Calculations on Si with 2×10¹³ cm⁻³ Ga at −0.6% strain with VASP (PBEsol) (remark: the next with an even envelope) yield a splitting to the next level of 15.4 meV. With effective-mass theory with HSE06 parameters and dopant level, we obtain for SiC doped with phosphorus to 1.2×10¹⁶ cm⁻³ and strained by +0.44% (remark: the next with an even envelope) a splitting to the next level of 31.8 meV. Calculations on Al-doped Si (1×10¹⁵ cm⁻³) at +0.38% strain with VASP (r2SCAN) (remark: the next with an even envelope) yield a splitting to the next level of 28.1 meV. Calculations on silicon strained by +0.6% and containing 7.5×10¹⁴ boron atoms per cm³ with VASP (PBEsol) (remark: the next with an even envelope) yield a splitting to the next level of 24.9 meV. Calculations on GaAs with 2×10¹³ cm⁻³ Zn at +0.315% strain with VASP (PBEsol) (remark: the next with an even envelope) yield a splitting to the next level of 10.3 meV. Calculations on Hg-doped GaAs (1×10¹³ cm⁻³) under +0.6% strain with VASP (r2SCAN) (remark: the next with an even envelope) yield a splitting to the next level of 24.7 meV. With VASP (PBEsol), we obtain for As-doped Si (1.2×10¹⁵ cm⁻³) at +0.11% strain (remark: the next with an even envelope) a splitting to the next level of 5.94 meV. Calculations on Ge-doped GaAs (2×10¹³ cm⁻³) under +0.48% strain with effective-mass theory with HSE06 parameters and dopant level (remark: the next with an even envelope) yield a splitting to the next level of 20.4 meV. Calculations on InP doped with cadmium to 5.5×10¹⁶ cm⁻³ and strained by +0.2% with VASP (PBEsol) (remark: the next with an even envelope) yield a splitting to the next level of 7.83 meV. With VASP (r2SCAN), we obtain for Mg-doped GaP (1.5×10¹³ cm⁻³) under +0.6% strain (remark: the next with an even envelope) a splitting to the next level of 33.3 meV. Calculations on InP with 1.5×10¹³ cm⁻³ Si at +0.6% strain with VASP (PBEsol) (remark: the next with an even envelope) yield a splitting to the next level of 26.2 meV. With VASP (r2SCAN), we obtain for InP with 1×10¹⁵ cm⁻³ C at +0.5% strain (remark: the next with an even envelope) a splitting to the next level of 23.2 meV. With VASP (PBEsol), we obtain for strained Si:Bi ([Bi] = 5×10¹⁶ cm⁻³, ε = −0.08%) (remark: the next with an even envelope) a splitting to the next level of 18.2 meV. Calculations on Be-doped InP (2×10¹⁴ cm⁻³) under +0.6% strain with VASP (r2SCAN) (remark: the next with an even envelope) yield a splitting to the next level of 25.7 meV. With VASP (PBEsol), we obtain for Zn-doped GaP (1×10¹⁴ cm⁻³) under +0.6% strain (remark: the next with an even envelope) a splitting to the next level of 31.7 meV. Calculations on Si-doped GaAs (8×10¹⁵ cm⁻³) under +0.35% strain with VASP (r2SCAN) (remark: the next with an even envelope) yield a splitting to the next level of 14.2 meV. Calculations on Zn-doped InP (9×10¹⁴ cm⁻³) under +0.53% strain with VASP (r2SCAN) (remark: the next with an even envelope) yield a splitting to the next level of 24.6 meV. With VASP (r2SCAN), we obtain for Be-doped GaP (1×10¹³ cm⁻³) under +0.6% strain (remark: the next with an even envelope) a splitting to the next level of 33.7 meV. With VASP (PBEsol), we obtain for Si with 3×10¹⁴ cm⁻³ P at −0.55% strain (remark: the next with an even envelope) a splitting to the next level of 4.66 meV. With VASP (PBEsol), we obtain for GaP doped with cadmium to 2×10¹⁶ cm⁻³ and strained by +0.6% (remark: the next with an even envelope) a splitting to the next level of 31.9 meV.